Computed values

SrPt2In7 (space group I4/mmm) by DFT-r2SCAN => mean Bader charge (Sr) 1.24 e, mean Bader charge (Pt) -1.29 e, mean Bader charge (In) 0.19 e
CaLaMg14 (space group P-6m2, No. 187) by DFT-r2SCAN => absorption of a small sphere in water (400 to 700 nm) 13 μm²/μm³, absorption of a small sphere in water (700 to 1350 nm) 2.0 μm²/μm³
ScTa3Ru4 (space group Pmmm) by DFT-r2SCAN => net magnetic moment 0.09 μB/atom
Ca3Tb2PuN6 (space group C2/m) by r²SCAN shifted to the HSE06 gap (remark: 4f levels left out) => calculated onset above band gap 0.36 eV, onset of direct absorption at 10 per μm 2.04 eV, direct absorption at 589 nm 15 per μm, efficiency of an ideal solar cell 0.5 μm thick by direct absorption 21.0 %